r2SCAN predicts that Ge3Nb2Zr3 [P63/mcm] has a ΔE_f of -0.8 eV atom⁻¹.

r2SCAN predicts that KTh2ZrAs4 [R-3m] has a ΔE_f of -1.3 eV atom⁻¹.

BEEF-vdW gives Ba5Nb2O10 [C2] a ΔE_f of -2.9 eV atom⁻¹.

r2SCAN gives BaPt2RaSi2 [P21] a ΔE_f of -1.0 eV atom⁻¹.

r²SCAN+rVV10 predicts that BaRu2Sb2 [I4/mmm] has a ΔE_f of -0.5 eV atom⁻¹.

r2SCAN predicts that Ga2N3Ti4 [R-3m] has a ΔE_f of -1.4 eV atom⁻¹.

r2SCAN predicts that Ti5(CN2)N5 [Pmmm] has a ΔE_f of -1.4 eV atom⁻¹.

r2SCAN predicts that ThCu2Si2 [I4/mmm] has a ΔE_f of -0.6 eV atom⁻¹.

r2SCAN predicts that Al6LaSr [P-6m2] has a ΔE_f of -0.3 eV atom⁻¹.

PBE gives Rb2Ba5Au10Sn2 [R-3m] (no spin) a ΔE_f of -0.6 eV atom⁻¹.

r2SCAN gives La2LuO6Sc [C2/m] a ΔE_f of -3.8 eV atom⁻¹.

r²SCAN+rVV10 predicts that ordered ReTe0.75Se1.25 [P1] has a ΔE_f of -0.3 eV atom⁻¹.

r²SCAN+rVV10 predicts that ordered AgGaTe1.2S0.8 [C222] has a ΔE_f of -0.4 eV atom⁻¹.

r²SCAN+rVV10 predicts that Cs2PdPt2S4 [Cmcm] has a ΔE_f of -0.9 eV atom⁻¹.

HSE06 predicts that HfK2O3 [Pnma] has a ΔE_f of -2.6 eV atom⁻¹.

r²SCAN+rVV10 predicts that half-Heusler RhSbTi [F-43m] has a ΔE_f of -0.9 eV atom⁻¹.

r²SCAN+U predicts that KMn2O4 [C2/m] has a ΔE_f of -2.0 eV atom⁻¹.

r²SCAN+U gives Sr6Ni4Ga2O17 [Cc] (no spin) a ΔE_f of -2.1 eV atom⁻¹.

r2SCAN gives Cu3Mg5Sb5 [Imm2] a ΔE_f of -0.3 eV atom⁻¹.

r2SCAN predicts that ordered Cs0.6Li0.4TlO2 [P3m1] has a ΔE_f of -1.1 eV atom⁻¹.

r2SCAN predicts that C5Ta4W [I4/m] has a ΔE_f of -0.5 eV atom⁻¹.

PBE gives ZrNiCuAs2 [P3m1] a ΔE_f of -0.5 eV atom⁻¹.

r²SCAN+rVV10 predicts that BaZnF4 [Cmc21] has a ΔE_f of -3.4 eV atom⁻¹.

r²SCAN+rVV10 gives Cu2Te3Zr [C2/m] a ΔE_f of -0.6 eV atom⁻¹.

r²SCAN+D3 predicts that BrF4LaRb2 [P4/mmm] has a ΔE_f of -3.5 eV atom⁻¹.

r2SCAN predicts that P5Rh4Te3 [R3] has a ΔE_f of -0.6 eV atom⁻¹.

r2SCAN gives GdHSe [P-6m2] a ΔE_f of -1.6 eV atom⁻¹.

As measured, GeS (Pnma) has a formation enthalpy of -69 kJ/mol (orthorhombic). r²SCAN+rVV10 predicts that orthorhombic GeS [Pnma] has a ΔE_f of -0.3 eV atom⁻¹.

r²SCAN+rVV10 predicts that Ba2Bi [I4/mmm] has a ΔE_f of -1.0 eV atom⁻¹.

r2SCAN gives Rb2Li3InS4 [P42/nnm] a ΔE_f of -1.4 eV atom⁻¹.

r²SCAN+rVV10 predicts that BiFSr2 [P4/mmm] has a ΔE_f of -2.2 eV atom⁻¹.

PBE predicts that YHf2W6 [P-3m1] has a ΔE_f of 0.0 eV atom⁻¹.